DFT results

We ran PBEsol on the (010) surface of Ti2SO [Imm2] (6.1 Å film) and found that its specific surface energy is 1.63 J m⁻². When tetragonal LaAgSb<sub>2</sub>(100) surface [P4/nmm, no. 129] (6.6 Å film) is calculated with r²SCAN, the work function is 4.16 eV. When monoclinic Hf<sub>2</sub>GeSi<sub>3</sub>N<sub>8</sub> [Pm, no. 6] is calculated with PET-MAD-S 1.6+D3(BJ) (machine-learned potential), the highest Γ-point phonon frequency of the simulation cell is 1029 cm⁻¹. We ran vdW-DF-cx on a neutral In vacancy (site 4 of 4) in In4GaAs2Sb3 [Cm] (30-atom cell, from the pure elements) (remark: doubtful: it includes the strain energy of another functional's geometry) and found that its defect formation enthalpy ΔH<sub>f</sub> is 1.76 eV. When a freestanding sheet of trigonal InGaSSe [P3m1, no. 156] (4 layers) is calculated with PBE+D3, the energy of cleavage is 0.29 J m⁻². We ran PBE on hexagonal RuIr(11-20) surface [P-6m2, no. 187] (8.2 Å film) and found that its electronic DOS in a window of about ±0.2 eV centered on the Fermi energy is 1.587 states/eV per atom. When hexagonal Ta<sub>2</sub>NbV<sub>3</sub>N<sub>6</sub> [P-6, no. 174] is calculated with PBEsol, the ρ<sub>calc</sub> is 9.279 g/cm³, the mean nearest-neighbor separation is 1.972 Å, the lattice constant a is 5.039 Å, the c-axis lattice parameter is 5.630 Å, the average nearest-neighbor distance around Ta (CN = 6) is 2.117 Å and the average nearest-neighbor distance around Nb (CN = 6) is 2.156 Å. We ran PW91 on AgHg3Li12 [Pm-3m] and found that its formation energy is -0.33 eV atom⁻¹. When vanadium substituting for Mo (site 1 of 3) in trigonal WMo<sub>3</sub>Se<sub>2</sub>Te<sub>6</sub> [P3m1, no. 156] (1 in 9) is calculated with rVV10, the substitution energy is -0.19 eV. When 2H-zinc monoselenide(10-10) surface (6.9 Å film) is calculated with r²SCAN, the electron affinity χ is 3.58 eV. When ZnSe (cubic, F-43m) is measured, the electron affinity is 4.09 eV. When the (11-20) surface of RbScO2 [R-3m] (8.0 Å film) is calculated with LDA, the mean nearest-neighbor separation is 2.205 Å, the separation of the film's two opposite outermost atomic planes is 7.329 Å and the shortest interatomic distance is 1.962 Å. We ran MACE-MPA-0 (machine-learned potential) on rhombohedral InScGaAlO<sub>6</sub> [R3, no. 146] and found that its elastic stiffness constant C<sub>44</sub> is 81.06 GPa, its highest Γ-point phonon frequency of the simulation cell is 645.6 cm⁻¹, its enthalpy of mixing ΔH<sub>mix</sub> from the R3 end members InGa<sub>2</sub>AlO<sub>6</sub> and InSc<sub>2</sub>AlO<sub>6</sub> is 7.288 meV/atom, its Poisson's ratio (Voigt–Reuss–Hill average) is 0.303, its longitudinal wave velocity of the polycrystalline aggregate is 7.391 km/s and its polycrystalline transverse sound velocity is 3.931 km/s. We ran PBE0 on monoclinic In<sub>3</sub>Ga<sub>2</sub>AlSb<sub>6</sub> [Pm, no. 6] (remark: doubtful: it includes the strain energy of another functional's geometry) and found that its enthalpy of mixing ΔH<sub>mix</sub> from the Pm end members In<sub>5</sub>AlSb<sub>6</sub> and Ga<sub>5</sub>AlSb<sub>6</sub> is 7.949 meV/atom. We ran PBEsol on tetragonal WCu(100) surface [P4/nmm, no. 129] (6.4 Å film) and found that its electronic DOS in a window of about ±0.2 eV centered on the Fermi energy is 0.602 states/eV per atom. We ran PBE on orthorhombic PdAuSn<sub>8</sub>(010) surface [C222, no. 21] (11.7 Å film) and found that its work function is 4.01 eV. When neutral V<sub>O</sub> in cubic aurous oxide [Pn-3m, no. 224] (24-atom cell, Au-rich) is calculated with optB88-vdW, the defect formation enthalpy ΔH<sub>f</sub> is 0.33 eV.